Within r²SCAN, the (011) face of ZnCoPdO$_{4}$ (zinc cobalt palladium oxide) (space group Imma, no. 74) (a half-occupied layer of Pd termination above Zn, from the bulk band edges) is found to have a conduction band minimum below the vacuum level of 4.5 eV. Within r²SCAN, the (0001) face of CsPbCO$_{3}$F (space group P-6m2, no. 187) (CsF termination above PbCO$_{3}$, from the bulk band edges) is found to have a conduction band minimum below the vacuum level of -0.5 eV. The (101) face of TlSn$_{2}$Br$_{5}$ (thallium tin bromide) (space group I4/mcm, no. 140) (a half-occupied layer of Br termination above Br and Sn, from the bulk band edges) was studied in HSE06, where its conduction band minimum below the vacuum level equals 3.8 eV. Within HSE06, the (110) face of Li$_{4}$PbO$_{4}$ (lithium lead oxide) (space group Cmcm, no. 63) (Li termination above 2 Li, from the bulk band edges) is found to have a conduction band minimum below the vacuum level of 3.1 eV.